| formula | space group | system | method | remark | result |
|---|---|---|---|---|---|
| Y$_{2}$ScGaN | #123 | - | HSE06 hybrid DFT | doubtful: it includes the strain energy of another functional's geometry | ΔE$_{f}$ -1.1 eV/atom |
| YbRu2P2 | I4/mmm | - | DFT-LDA | - | average DOS within approximately ±0.2 eV of the Fermi level 0.298 states/eV per atom |
| Ta$_{2}$Mo$_{3}$Ni | #166 | - | DFT (PBEsol) | - | bulk modulus 245 GPa |
| K$_{2}$TlCl$_{3}$ | #71 | - | DFT-LDA | - | elastic Debye temperature θ$_{D}$ 184.0 K |
| CsKPdH2 | I4mm | on the lattice of RbKPdH2 | HSE06 hybrid DFT | - | calculated E$_{g}$ 1.8 eV |
| Cs$_{2}$Sn$_{2}$Br$_{2}$Cl$_{3}$I | #38 | - | DFT-LDA | doubtful: the cell and its end members may not have kept one structure | energy relative to the composition-weighted average of Cs$_{2}$Sn$_{2}$Cl$_{5}$I and Cs$_{2}$Sn$_{2}$Br$_{5}$I in their Amm2 forms -4.651 meV/atom |
| CsBeAs | P-6m2 | - | DFT (PBEsol) | - | polycrystalline longitudinal sound velocity 4.045 km s⁻¹; polycrystalline transverse sound velocity 2.442 km s⁻¹; elastic Debye temperature θ$_{D}$ 273.3 K |
| Ti$_{3}$Fe$_{2}$Ga$_{3}$ | #189 | - | r2SCAN meta-GGA | - | ΔE$_{f}$ -0.3 eV/atom |
| Ba$_{2}$Ag$_{5}$LaSe$_{5}$S | #8 | -0.5% (010) biaxial strain | DFT (PBEsol) | - | atomic volume 25 Å3/atom |
| Mg$_{2}$SnSiN$_{4}$ | #121 | uniaxial [100] strain of -4.5% | r2SCAN+D3(BJ) | - | calculated E$_{g}$ 1.9 eV |
| NbMoPd | #129 | - | HSE06 hybrid DFT | - | average DOS within approximately ±0.2 eV of the Fermi level 0.486 states/eV per atom |
| CaZn$_{4}$Se$_{5}$ | #119 | - | HSE06 hybrid DFT | - | crystallographic density D$_{x}$ 4.576 g/cm^3; mean NN distance 2.515 angstrom; unit-cell edge length a 4.114 angstrom; unit-cell edge length c 29.87 angstrom; average Ca-site bond length (4 nearest neighbors) 2.797 angstrom |